Calculated properties

crystal & system & method & remark & result \\
\hline
bare NiSi(010), in the setting Pnma, whose b is the shortest axis & etch step CCl4(g) → CCl2 (on 2 Ni) + 2 Cl (each on 1 Si), where the CCl2 is held only through its Cl, with no bond from its C to the surface (CCl4 breaking its C-Cl bond), 1.13 nm² cell & rev-vdW-DF2//r2SCAN+rVV10 & not checked against measurements; a far lower form of the product probably exists; a structure isn't fully relaxed; the surface is metastable, as it has a lower form & reverse activation barrier, Ea,rev 1.46 eV \\
oxygen vacancy near the a-SiO2/a-InGaZnO4 interface & 3.1 Å into the amorphous InGaZnO4 from interface 2, total charge +1, reaction: H in the O vacancy → the vacancy + H on a nearby anion & r²SCAN & one path at one site in one model; the products have a lower arrangement; not checked against measurements & reverse energy barrier 0.56 eV; energy of the final state relative to the initial state 0.40 eV \\
oxygen vacancy near the a-HfO2/a-In2O3 interface & 0.0 Å into the amorphous HfO2 from interface 1, total charge +2, reaction: H in the O vacancy + H on a nearby anion → the vacancy + H2 & r²SCAN & one path at one site in one model; an end point may not be fully relaxed; may include a change elsewhere in the stack; not checked against measurements & reverse energy barrier 0.22 eV \\
oxygen vacancy near the a-HfO2/a-InGaZnO4 interface & 2.6 Å into the amorphous InGaZnO4 from interface 2, total charge +2, reaction: H in the O vacancy + H on a nearby anion → the vacancy + H2 & HSE06 & one path at one site in one model; the end was held apart, and is no minimum; the H2 is bound to the site; a doubtful saddle; no saddle lies above both ends; not checked against measurements & reverse energy barrier 0.00 eV \\
Si4O5N2 on (001)-oriented Si & Si dangling bond (backed by three Si, a model of the Pb1 centre) near the interface, 1.0 Å into the Si from interface 2, total charge 0, reaction: Si-H → bare Si + H in a nearby bond & HSE06 & one path at one site in one model; the products have a lower arrangement; this method missed its lab check & reverse energy barrier 0.36 eV; energy of the final state relative to the initial state 2.14 eV \\
silicon (100)-(2×1) with a single fluorine on each dimer atom & etch step F2(g) → F (on a further Si and a further Si) + F (on a further Si), with the surface's Si-Si parted (the first reaction of F2 near the Si-Si back bond of (*Si)SiF3; once the site has reacted with 2 F2; Ge in place of one of the site's Si neighbours), periodic surface cell, 1.18 nm² in area & HSE06-D3(BJ)//r2SCAN+rVV10 & r2SCAN+rVV10 missed its lab check on barriers; a ligand bridges two atoms, which the equation doesn't show; another bond may react more easily; the saddle may be that of another motion & reverse activation barrier, Ea,rev 5.55 eV \\
near-interface Si dangling bond (back bonds: 2 Si, 1 O) in a HfO2/SiO2/Si(001) stack & 0.5 Å into the Si from interface 4, the lower (001) face of Si against SiO2, total charge 0, reaction: Si-H + H′2 → Si-H′ + HH′ & HSE06 & one path at one site in one model; this method missed its lab check & reverse energy barrier 2.28 eV \\
dangling bond on an N atom bonded to two Si atoms close to the interface of nitrided SiO2 with Si(001) & 1.9 Å into the amorphous SiO2 from interface 2, total charge -1, reaction: N-H → bare N + H in a nearby bond & HSE06 & one path at one site in one model; the products have a lower arrangement; not checked against measurements & reverse energy barrier 0.17 eV \\
a Ge dangling bond (backed by two Si and one Ge) near the interface of SiO2 on relaxed Si0.25Ge0.75(001) & 0.9 Å into the Si0.25Ge0.75 from interface 1, total charge 0, reaction: Ge-H → bare Ge + H in a nearby bond & HSE06 & one path at one site in one model; the products have a lower arrangement; this method missed its lab check & reverse energy barrier 0.36 eV; energy of the final state relative to the initial state 1.84 eV \\
dangling bond on a Ga atom back-bonded to two As and one O, near the interface between Al2O3 and GaAs(001) terminated by Ga & 0.8 Å into the GaAs from interface 1, the upper cation-terminated (001) face of GaAs against Al2O3, total charge -1, reaction: Ga-H + H in a bond of the channel → bare Ga + H2 & HSE06 & one path at one site in one model; the H2 is bound to the site; an end point may not be fully relaxed; not checked against measurements & reverse energy barrier 0.12 eV \\
β-Si3N4(0001) with 6.0 NH2 and 6.0 NH per nm² & etch step (*N)2(*NH)SiBr + HF(g) + H2O(g) → (*N)2SiBrF···*NH2 + H2O(g) (HF adding across the Si-N back bond (to *NH), with H2O as the proton's relay), 1.50 nm² cell & RPBE//r2SCAN+rVV10 & r2SCAN+rVV10 missed its lab check on barriers; other bonds change too; the product isn't quite the equation's & backward barrier from the surface-bound products 2.32 eV \\
α-cristobalite SiO2(101) with single silanols (one OH per surface Si) at 4.9 per nm² & reaction O-Sn(NMe2)3* → O-SnH(NMe2)2* + MeN=CH2 (β-hydride elimination; following O-H* + Sn(NMe2)4 → O-Sn(NMe2)3* + HNMe2; the grafted Sn is bonded to one O of the surface), slab model with a 1.63 nm² lateral cell & RPBE//r2SCAN+rVV10 & not checked against measurements; other bonds change too & backward barrier from the adsorbed products 1.51 eV \\
a Ge dangling bond (backed by three Ge) near the interface of GeO2 on Ge(001) & 1.5 Å into the Ge from interface 2, total charge 0, reaction: Ge-H → bare Ge + H in a nearby bond & r²SCAN & one path at one site in one model; may include a change elsewhere in the stack; more than one step, with one saddle converged; the products have a lower arrangement; not checked against measurements & reverse energy barrier 0.49 eV \\
α-Al2O3(0001) (hydroxylated, 15.3 μ-OH nm⁻²) & etch step *Al + *OH + HCl(g) + H2O(g) → *Al-Cl + H2O(g) + H2O(g) (HCl turning OH into H2O, with H2O as the proton's relay), periodic surface cell, 1.37 nm² in area & RPBE//r2SCAN+rVV10 & not checked against measurements; a barrierless path may exist; a higher saddle may lie on the way; a lower path may exist; the saddle covers only a later part of the step; the saddle covers only part of the step; the saddle may be that of another motion & backward barrier from the adsorbed product state 0.01 eV \\
host-network oxygen near the interface of a-InGa3Zn2O8 covered by a-HfO2 & 6.3 Å into the amorphous InGa3Zn2O8 from interface 2, total charge +1, reaction: O-H → H on another O, sought towards the channel's middle & HISS & one path at one site in one model; the products have a lower arrangement; not checked against measurements & reverse energy barrier 0.98 eV \\
fluorinated anatase TiO2(001), with 4.7 terminal F per nm² & etch step *TiF + *O + HF(g) + H2O(g) → *TiF-F + *O-H + H2O(g) (HF splitting its H-F bond over TiF and O, with H2O as the proton's relay), 1.28 nm² cell & RPBE//r2SCAN+rVV10 & not checked against measurements; a barrierless path may exist; a higher saddle may lie on the way; the saddle covers only a later part of the step; the saddle covers only part of the step & backward barrier from the adsorbed product state 0.52 eV \\